DFT results

r2SCAN meta-GGA gives tetragonal CrCo$_{2}$GaC [P4/mmm] a Cr 3d orbital occupancy per atom of 5.2, an occupied Cr 3d band centre relative to E$_{F}$ of -2.61 eV, a Co 3d orbital occupancy per atom of 7.7, an occupied Co 3d band centre relative to E$_{F}$ of -2.38 eV, a Ga 4s orbital occupancy per atom of 1.2 and an occupied Ga 4s band centre relative to E$_{F}$ of -7.75 eV.
r2SCAN meta-GGA predicts that orthorhombic Ba$_{3}$Ge$_{5}$ [Cmcm] has a mean imaginary part of the interband dielectric function from 800 to 2500 nm of 15.
r2SCAN meta-GGA gives HfMn [Pm-3m] a Hf 5d projected DOS at the Fermi level (states/eV per Hf atom) of 0.98 and a Mn 3d projected DOS at the Fermi level (states/eV per Mn atom) of 1.63.
r2SCAN meta-GGA gives tetragonal La$_{2}$MnNi$_{3}$As$_{4}$ [P$\bar{4}$m2] a resistivity × MFP, worst axis of 48.6 ×10⁻¹⁶ Ω m².
r2SCAN+rVV10 predicts that C12H15N3S [P-1] has an energy above the hull (EAH) of 185 meV atom⁻¹, an E$_{coh}$ of 4.72 eV per atom and a theoretical density of 1.37 g/cm3.
r2SCAN meta-GGA predicts that KHS3 [P21] has an electron effective mass m* of 1.90 mₑ.
r2SCAN meta-GGA gives tetragonal MgZr$_{4}$Zn$_{5}$ [P4/mmm] a Zr 4d orbital occupancy per atom of 3.6, an occupied Zr 4d band centre relative to E$_{F}$ of -1.81 eV, a Zn 3d orbital occupancy per atom of 9.9 and an occupied Zn 3d band centre relative to E$_{F}$ of -7.44 eV.
r2SCAN+rVV10 predicts that orthorhombic RbTb$_{2}$Ag$_{3}$Te$_{5}$ [Cmcm] has an average Bader volume per Rb atom of 28.3 Å^3, an average Bader volume per Ag atom of 22.6 Å^3, an average Bader volume per Tb atom of 18.2 Å^3 and an average Bader volume per Te atom of 39.8 Å^3.
r2SCAN meta-GGA predicts that tetragonal BaMgZnSn$_{2}$ [I$\bar{4}$m2] has a reflectance dip wavelength of 440 nm and a reflectance R(λ$_{dip}$) of 52 %.
r2SCAN meta-GGA predicts that monoclinic CaMg$_{11}$Rh [C2/m] has an imaginary part of the interband dielectric function at 3 eV of 6.6 and an imaginary part of the interband dielectric function at 5 eV of 1.9.
r2SCAN shifted to the HSE06 gap predicts that monoclinic NaRaScSi$_{2}$O$_{7}$ [P2$_{1}$/m] has a n$_{∞}$ of 1.72, a high-frequency dielectric constant of 2.96, a real part of the complex refractive index at 589 nm of 1.74, a birefringence Δn at long wavelengths of 0.029, a Δn at 589 nm of 0.031 and an Abbe number of 54.
r2SCAN meta-GGA gives trigonal LiMgPd$_{2}$In$_{2}$ [P$\bar{3}$m1] an imaginary part of the interband dielectric function at 3 eV of 9.4 and an imaginary part of the interband dielectric function at 5 eV of 6.1.